Computed values

- SiO2(101) surface (α-cristobalite) bearing 4.9 OH/nm² as single silanols, reaction Hf-O-H* + Zr(NMe2)4 → Hf-O-Zr(NMe2)3* + HNMe2 (next cycle's ligand exchange; following O-H* + HfCl4 → O-HfCl3* + HCl and then O-HfCl3* + H2O → O-HfCl2(OH)* + HCl and then O-HfCl2(OH)* + H2O → O-HfCl(OH)2* + HCl and then O-HfCl(OH)2* + H2O → O-Hf(OH)3* + HCl; the grafted Hf is bonded to one O and one OH of the surface), lateral cell area of 1.63 nm²: r²SCAN+rVV10 R(H-N) in the transition-state geometry, new bond 1.49 Å, R(Zr-O) in the transition-state geometry, new bond 2.32 Å, TS bond length of the O–H bond that is cleaved 1.08 Å, TS bond length of the Zr–N bond that is cleaved 2.20 Å, minimum possible magnitude of the imaginary frequency at the saddle point 284 1/cm
- hydroxylated monoclinic ZrO2(-111) with 4.5×10¹⁴ cm⁻² bridging OH groups, reaction O-H* + O-Hf(C5H5)(NMe2)2* → (O)2Hf(C5H5)(NMe2)* + HNMe2 (later ligand exchange; following O-H* + HfCp(NMe2)3 → O-Hf(C5H5)(NMe2)2* + HNMe2; the grafted Hf is bonded to two O of the surface), lateral cell area of 1.33 nm²: r²SCAN+rVV10 R(H-N) in the transition-state geometry, new bond 1.41 Å, TS bond length of the O–H bond that is cleaved 1.13 Å, TS bond length of the Hf–N bond that is cleaved 2.25 Å, minimum possible magnitude of the imaginary frequency at the saddle point 363 1/cm
- amorphous Si2N2O with 1.7 NH2, 3.4 OH and 3.4 NH per nm², reaction PH2(tBu) → C4H10P* + H* (by P-H scission, with the H going to the surface's N or O, opening one of the surface's Si-N bonds; PH2(tBu) = (tert-butyl)phosphine), 1.18 nm² cell: r²SCAN+rVV10 (remark: one patch of a glass that a learned potential made; the slab has a lower form) H–N separation at the saddle point for the bond that forms 1.66 Å, P–Si separation at the saddle point for the bond that forms 2.29 Å, dTS(P–H) of the bond cleaved in the reaction 1.47 Å, dTS(N–Si) of the bond cleaved in the reaction 2.97 Å, lower bound on the saddle-point imaginary frequency 718 1/cm, zero-point energy difference between the transition state and the separated reactants -0.01 eV
- a-Al2O3 with a surface OH coverage of 7.2 per nm², reaction C6H6N* + H2O → aniline + OH* at a full inhibitor layer of aniline (bound by aniline + OH* → C6H6N* + H2O; 4.5 per nm²), slab cell with a surface area of 1.11 nm²: r²SCAN+rVV10 (remark: one patch of a glass that a learned potential made; the slab has a lower form) H–N separation at the saddle point for the bond that forms 1.37 Å, O–Al separation at the saddle point for the bond that forms 2.08 Å, dTS(O–H) of the bond cleaved in the reaction 1.14 Å, dTS(N–Al) of the bond cleaved in the reaction 2.01 Å, lower bound on the saddle-point imaginary frequency 831 1/cm, zero-point energy difference between the transition state and the separated reactants 0.01 eV
- clean TiN(100) surface, reaction pyridine → C5H4N* + H* (by C-H scission, with the H going to the surface's N), slab cell with a surface area of 1.16 nm²: r²SCAN+rVV10 (remark: its electronic state is in doubt) H–N separation at the saddle point for the bond that forms 1.26 Å, dTS(C–H) of the bond cleaved in the reaction 1.43 Å, lower bound on the saddle-point imaginary frequency 1221 1/cm
- H-passivated Si(100)-2×1 with each dimer atom bonded to one H, reaction Si-H* + HfCp(NMe2)3 → Si-Hf(C5H5)(NMe2)2* + HNMe2 (HfCp(NMe2)3 = (cyclopentadienyl)tris(dimethylamido)hafnium), slab cell with a surface area of 1.18 nm²: r²SCAN+rVV10 H–N separation at the saddle point for the bond that forms 1.33 Å, Hf–Si separation at the saddle point for the bond that forms 4.51 Å, dTS(Si–H) of the bond cleaved in the reaction 1.83 Å, dTS(Hf–N) of the bond cleaved in the reaction 2.17 Å, lower bound on the saddle-point imaginary frequency 953 1/cm, zero-point energy difference between the transition state and the separated reactants 0.01 eV
- OH-terminated amorphous InGaZnO4 (6.9 OH/nm²), reaction O-H* + Ti(NMe2)4 → O-Ti(NMe2)3* + HNMe2 (first ligand exchange), lateral cell area of 1.16 nm²: r²SCAN+rVV10 (remark: one patch of a glass that a learned potential made; other bonds change too) R(H-N) in the transition-state geometry, new bond 1.49 Å, R(Ti-O) in the transition-state geometry, new bond 2.91 Å, TS bond length of the O–H bond that is cleaved 1.09 Å, TS bond length of the Ti–N bond that is cleaved 2.07 Å, minimum possible magnitude of the imaginary frequency at the saddle point 114 1/cm
- hydroxylated monoclinic HfO2(-111), with 2.3 terminal OH and 2.3 bridging OH per nm², reaction O-H* + (O)2Hf(NMe2)2* → (O)3Hf(NMe2)* + HNMe2 (later ligand exchange; following O-H* + Hf(NMe2)4 → O-Hf(NMe2)3* + HNMe2 and then O-H* + O-Hf(NMe2)3* → (O)2Hf(NMe2)2* + HNMe2; the grafted Hf is bonded to four O of the surface), 1.31 nm² cell: r²SCAN+rVV10 R(H-N) in the transition-state geometry, new bond 1.36 Å, R(Hf-O) in the transition-state geometry, new bond 2.25 Å, TS bond length of the O–H bond that is cleaved 1.18 Å, TS bond length of the Hf–N bond that is cleaved 2.17 Å, minimum possible magnitude of the imaginary frequency at the saddle point 1032 1/cm
- β-Si3N4(0001) with 6.0 NH2 and 6.0 NH per nm², reaction N-H* + W(NtBu)2(NMe2)2 → N-W(NtBu)2(NMe2)* + HNMe2 (first ligand exchange), 1.50 nm² cell: r²SCAN+rVV10 R(H-N) in the transition-state geometry, new bond 1.26 Å, R(W-N) in the transition-state geometry, new bond 2.29 Å, TS bond length of the N–H bond that is cleaved 1.34 Å, TS bond length of the W–N bond that is cleaved 2.20 Å, minimum possible magnitude of the imaginary frequency at the saddle point 1252 1/cm
- Ru(0001), with a quarter layer of O in hcp hollows (2×2), reaction N2H4 → NHNH2* + H* (dissociative adsorption), 1.01 nm² cell: r²SCAN+rVV10 TS bond length of the H–N bond that is cleaved 1.35 Å, minimum possible magnitude of the imaginary frequency at the saddle point 943 1/cm
- otherwise clean AlN(11-20), reaction OH* → O* + H* (decomposition of an adsorbed fragment; the group's H moves to a surface N atom that is three or more bonds from its site, and its O atom bonds to a surface Al atom that is two bonds from its site) at two bonded surface atoms (Al-OH and N-H), lateral cell size 1.07 nm²: r²SCAN+rVV10 saddle-point distance R(H···N) of the bond formed in the reaction 1.20 Å, saddle-point distance R(O···Al) of the bond formed in the reaction 2.02 Å, TS bond length of the scissile O-H bond 1.32 Å, lower limit on νi of the TS imaginary mode 993 1/cm
- hydroxyl-covered (0001) face of hexagonal La2O3 with an areal density of 10.0 OH nm⁻², reaction O-H* + O-Hf(C5H5)(NMe2)2* → (O)2Hf(C5H5)(NMe2)* + HNMe2 (later ligand exchange; following O-H* + HfCp(NMe2)3 → O-Hf(C5H5)(NMe2)2* + HNMe2; the grafted Hf is bonded to one O and one OH of the surface), lateral cell area of 1.20 nm²: r²SCAN+rVV10 R(H-N) in the transition-state geometry, new bond 1.25 Å, R(Hf-O) in the transition-state geometry, new bond 3.06 Å, TS bond length of the O–H bond that is cleaved 1.28 Å, TS bond length of the Hf–N bond that is cleaved 2.34 Å, minimum possible magnitude of the imaginary frequency at the saddle point 880 1/cm
- GaN(10-10) passivated with NH2 on Ga and H on N, one on each top-layer atom, reaction N-H* + Hf(NMe2)4 → N-Hf(NMe2)3* + HNMe2 (first ligand exchange), lateral cell area of 0.99 nm²: r²SCAN+rVV10 R(H-N) in the transition-state geometry, new bond 1.34 Å, R(Hf-N) in the transition-state geometry, new bond 2.40 Å, TS bond length of the N–H bond that is cleaved 1.27 Å, TS bond length of the Hf–N bond that is cleaved 2.34 Å, minimum possible magnitude of the imaginary frequency at the saddle point 1073 1/cm
- clean Mo(110), reaction NMe2* + H* → HNMe2 (ligand's removal by adsorbed hydrogen; following HNMe2 → NMe2* + H*), lateral cell area of 1.12 nm²: r²SCAN+rVV10 R(H-N) in the transition-state geometry, new bond 1.36 Å, TS bond length r(H–Mo), shortest of 3 bonds broken in the reaction 1.87 Å, length of the longest of 3 scissile H–Mo bonds in the TS geometry 4.45 Å, transition-state interatomic distance of the N–Mo bond broken in the reaction, smaller of two values 2.27 Å, transition-state interatomic distance of the N–Mo bond broken in the reaction, larger of two values 2.44 Å, minimum possible magnitude of the imaginary frequency at the saddle point 1309 1/cm
- clean W(110) surface, reaction C6H6N* + H2O → aniline + OH* at a full inhibitor layer of aniline (bound by aniline → C6H6N* + ½ H2; 2.0 per nm²), slab cell with a surface area of 1.48 nm²: r²SCAN+rVV10 (remark: the saddle covers only part of the step; the top comes before the co-reactant splits) H–N separation at the saddle point for the bond that forms 3.30 Å, dTS(O–H) of the bond cleaved in the reaction 0.96 Å, N-W interatomic distance at the TS geometry (shorter of two bonds broken in the reaction) 2.11 Å, longer of the two scissile N–W bond lengths in the TS geometry 2.29 Å, smallest of the 11 scissile carbon–tungsten bond distances at the transition state 2.12 Å, longest of the 11 scissile C–W bond lengths in the TS geometry 2.81 Å
- model native oxide of W: a-WO3, 4.1 OH nm⁻², reaction O-H* + Ru(EtCp)(NC4H4) → O-Ru(EtCp)* + pyrrole (Ru(EtCp)(NC4H4) = (ethylcyclopentadienyl)(pyrrolyl)ruthenium), slab cell with a surface area of 1.46 nm²: r²SCAN+rVV10 (remark: one patch of a glass that a learned potential made) H–N separation at the saddle point for the bond that forms 1.03 Å, Ru–O separation at the saddle point for the bond that forms 2.54 Å, dTS(O–H) of the bond cleaved in the reaction 2.81 Å, dTS(Ru–N) of the bond cleaved in the reaction 2.72 Å, smallest of the 4 scissile ruthenium–carbon bond distances at the transition state 2.16 Å, longest of the 4 scissile Ru–C bond lengths in the TS geometry 2.67 Å